DFT results

Compound & Symmetry & measured & Theory & Remark & Calculated band-gap energy [eV] \\
\hline
cubic PTO & Pm-3m & - & DFT-HSE06 & - & 2.73 \\
Mg1 O8 P2 Sr2 & P2$_{1}$/c & - & DFT-r2SCAN & - & 5.59 \\
Pb1 Se4 Tl2 Zr1 & C2/c & - & DFT-HSE06 & - & 1.15 \\
Co1 Li24 Nb7 O28 & P1 & - & DFT-HSE06 & - & 1.47 \\
hexagonal ZIS & P-3m1 & ZnIn2S4 (phase not stated): band gap 2.6 eV (single crystal, photoelectric measurements) & HSE06 with spin-orbit coupling & - & 1.01 \\
Ac2 O6 Ru1 & P2$_{1}$2$_{1}$2$_{1}$ & - & DFT-r2SCAN & - & 0.46 \\
La1 O1 Sn1 & P4/nmm & - & DFT-HSE06 & - & 0.00 \\
Na2WO4 & Fd-3m & - & G0W0 with spin-orbit coupling & - & 7.85 \\
RbScO2 & P63/mmc & - & DFT-r2SCAN & - & 4.05 \\
potassium thioantimonate & I-43m & - & DFT-r2SCAN & - & 2.66 \\
Ga1 Se1 Zr1 & P4/nmm & - & DFT-HSE06 & - & 0.00 \\
Al40 O96 Sb1 Sc23 & C222 & - & DFT-HSE06 & - & 3.99 \\
F6 Hf1 Ni1 & Fm-3m & - & DFT-HSE06 & - & 6.65 \\
ytterbia & Ia-3 & band gap 5.2 eV & DFT-r2SCAN & - & 0.61 \\
Cl1 S1 Sr1 & Cmce & - & DFT-r2SCAN & - & 2.30 \\
Ho1 O6 Y3 & Ia-3 & - & r2SCAN+rVV10 & 4f levels left out & 4.53 \\